At the r²SCAN ΔSCF on HSE06 geometries level, a Si atom (bonded to 2 O at 1.65 Å and 2 Si at 2.31 to 2.37 Å; 0.6 Å into the amorphous SiO2 from the interface) in a stack of SiO2 on Si(001) under 1.5% biaxial tension (remark: atoms' shifts narrowly missed their lab check; one small model of the interface; the frozen core made Si's shifts 12% too large in test molecules; includes this model's interface dipole) shows a core-level Si 2p binding-energy shift (relative to the mean line inside the Si) of 1.79 eV.
At the PBEsol ΔSCF on HSE06 geometries level, a Si atom (bonded to 2 O at 1.57 to 1.65 Å and 2 C at 1.87 Å; 0.8 Å into the 3C-SiC from the interface) in a stack of SiO2 on 3C-SiC(001) (remark: atoms' shifts narrowly missed their lab check; one small model of the interface; the frozen core made Si's shifts 12% too large in test molecules) shows a core-level Si 2p binding-energy shift (relative to the mean line inside the 3C-SiC) of 0.86 eV, an initial-state part of the Si 2p shift (relative to the mean line inside the 3C-SiC) of 0.29 eV and a final-state (screening) part of the Si 2p shift (relative to the mean line inside the 3C-SiC) of 0.57 eV.